Simulation summary

Compound & Space group & Method & Remark & Highest-frequency Γ mode without LO–TO splitting [1/cm] \\
\hline
Ba$_3$CrO$_6$ & Cmc2$_1$, #36 & r2SCAN & without LO-TO splitting & 917 \\